First-principles data

crystal	symmetry	system	method	remark	result
cubic Ba$_{2}$ZrMoO$_{6}$ (barium zirconium molybdenum oxide)	Fm$\bar{3}$m	uniaxially strained by -3.6% along [111]	PW91	-	electronic DOS in a window of about ±0.2 eV centered on the Fermi energy 0.369 states/eV per atom; spin polarization around the Fermi energy 26.86 %
trigonal WNbS$_{2}$Se$_{2}$	P3m1	+3% biaxial strain parallel to (0001), zero out-of-plane strain	GFN1-xTB (tight binding)	-	electronic DOS in a window of about ±0.2 eV centered on the Fermi energy 0.813 states/eV per atom; elastic strain energy 16.64 meV/atom; average in-plane stress (σ$_{xx}$ + σ$_{yy}$)/2 (tensile > 0) 4.684 GPa
orthorhombic Ru-Rh compound Ru$_{2}$Rh	Cmcm	-2% (100) biaxial strain	DFT (PBEsol)	-	electronic DOS in a window of about ±0.2 eV centered on the Fermi energy 0.792 states/eV per atom; elastic strain energy 24.40 meV/atom; average in-plane stress (σ$_{xx}$ + σ$_{yy}$)/2 (tensile > 0) -14.75 GPa
rhombohedral ScTaC$_{2}$ (scandium tantalum carbide)	R$\bar{3}$m	-	LAK	-	electronic DOS in a window of about ±0.2 eV centered on the Fermi energy 0.112 states/eV per atom
tetragonal PdSi (palladium silicide)	P4/nmm	-	DFT (PBEsol)	-	electronic DOS in a window of about ±0.2 eV centered on the Fermi energy 0.254 states/eV per atom; average electron speed at the Fermi level 6.999 10⁵ m/s
orthorhombic ThCr$_{2}$B$_{6}$ (thorium chromium boride)	Immm	-	r2SCAN meta-GGA	-	electronic DOS in a window of about ±0.2 eV centered on the Fermi energy 0.317 states/eV per atom
hexagonal TiTaN$_{2}$ (titanium tantalum nitride)	P$\bar{6}$m2	pressurized to 8 GPa	DFT-LDA	-	electronic DOS in a window of about ±0.2 eV centered on the Fermi energy 0.416 states/eV per atom; average electron speed at the Fermi level 4.039 10⁵ m/s
orthorhombic Fe-Pt-Pd-Ni compound Fe$_{2}$Pt$_{3}$PdNi$_{2}$	Pmm2	-	TPSS	-	electronic DOS in a window of about ±0.2 eV centered on the Fermi energy 0.811 states/eV per atom; spin polarization around the Fermi energy -54.92 %; largest on-site spin moment 3.191 Bohr magnetons
hexagonal Co-Cu compound CoCu	P$\bar{6}$m2	-	SCAN	-	electronic DOS in a window of about ±0.2 eV centered on the Fermi energy 0.494 states/eV per atom; average electron speed at the Fermi level 5.526 10⁵ m/s; spin polarization around the Fermi energy -41.20 %; largest on-site spin moment 1.833 Bohr magnetons
tetragonal BaSn$_{2}$PAs	P4mm	-	BLYP	-	electronic DOS in a window of about ±0.2 eV centered on the Fermi energy 0.504 states/eV per atom
NiAs-type IrSn	P6$_{3}$/mmc	uniaxially strained by +1.5% along [1$\bar{1}$00]	DFT (PBE)	-	electronic DOS in a window of about ±0.2 eV centered on the Fermi energy 0.420 states/eV per atom; average electron speed at the Fermi level 7.321 10⁵ m/s; elastic strain energy 1.453 meV/atom; uniaxial stress (+ tensile, − compressive) 1.542 GPa
NiAs-type MoN	P63/mmc	-1.5% uniaxial strain along [1-100]	DFT-LDA	-	electronic DOS in a window of about ±0.2 eV centered on the Fermi energy 0.472 states/eV per atom; average electron speed at the Fermi level 6.929 10⁵ m/s
Be2TaScGa2	P-3m1	at 4 GPa	DFT (PBE)	-	electronic DOS in a window of about ±0.2 eV centered on the Fermi energy 0.387 states/eV per atom
orthorhombic CaNiOS	Pmmm	-	DFT (PBE)	-	electronic DOS in a window of about ±0.2 eV centered on the Fermi energy 0.561 states/eV per atom; average electron speed at the Fermi level 3.547 10⁵ m/s; spin polarization around the Fermi energy -59.86 %; largest on-site spin moment 0.659 Bohr magnetons
dyscrasite (Ag$_{3}$Sb)	Pmm2	uniaxially strained by -0.8% along [100]	DFT-LDA	-	electronic DOS in a window of about ±0.2 eV centered on the Fermi energy 0.266 states/eV per atom; average electron speed at the Fermi level 9.530 10⁵ m/s; elastic strain energy 0.427 meV/atom; uniaxial stress (+ tensile, − compressive) -0.864 GPa
L12 Fe$_{3}$Pt	Pm$\bar{3}$m	-	DFT (PBEsol)	-	electronic DOS in a window of about ±0.2 eV centered on the Fermi energy 1.096 states/eV per atom; average electron speed at the Fermi level 3.260 10⁵ m/s; spin polarization around the Fermi energy -47.20 %; Hill shear modulus 54.70 GPa; Hill-averaged Young's modulus 150.2 GPa; elastic constant C$_{11}$ 224.8 GPa
cubic Pd-Au-In compound Pd$_{2}$AuIn	Fm$\bar{3}$m	-	DFT (PBEsol)	-	electronic DOS in a window of about ±0.2 eV centered on the Fermi energy 0.396 states/eV per atom; average electron speed at the Fermi level 8.739 10⁵ m/s
monoclinic HfSnSe$_{2}$Te$_{2}$	P2/m	-	rVV10	-	electronic DOS in a window of about ±0.2 eV centered on the Fermi energy 0.433 states/eV per atom
monoclinic Co-Pd-Ni compound CoPd$_{3}$Ni$_{2}$	C2/m	uniaxially strained by -1.5% along [001]	DFT (PBEsol)	-	electronic DOS in a window of about ±0.2 eV centered on the Fermi energy 1.241 states/eV per atom; spin polarization around the Fermi energy -75.39 %; largest on-site spin moment 1.912 Bohr magnetons
orthorhombic ZrPtSi$_{2}$ (zirconium platinum silicide)	Pmn2$_{1}$	-	vdW-DF-cx	-	electronic DOS in a window of about ±0.2 eV centered on the Fermi energy 0.273 states/eV per atom
rhombohedral Ge$_{2}$C$_{3}$	R3m	-	rVV10	-	electronic DOS in a window of about ±0.2 eV centered on the Fermi energy 0.158 states/eV per atom
cubic Mn-Co-Ag-Sn compound MnCoAgSn	F$\bar{4}$3m	+1.6% strain along [111], no Poisson relaxation	WC	-	electronic DOS in a window of about ±0.2 eV centered on the Fermi energy 0.808 states/eV per atom; average electron speed at the Fermi level 3.705 10⁵ m/s; spin polarization around the Fermi energy -38.89 %; largest on-site spin moment 3.435 Bohr magnetons
rhombohedral MnSbO$_{3}$	R3m	-3% biaxial strain parallel to (0001), zero out-of-plane strain	revTPSS	doubtful	electronic DOS in a window of about ±0.2 eV centered on the Fermi energy 0.128 states/eV per atom; spin polarization around the Fermi energy 98.54 %
HfVSi2	Pmmm	-	DFT (PBEsol)	-	electronic DOS in a window of about ±0.2 eV centered on the Fermi energy 0.733 states/eV per atom; average electron speed at the Fermi level 3.824 10⁵ m/s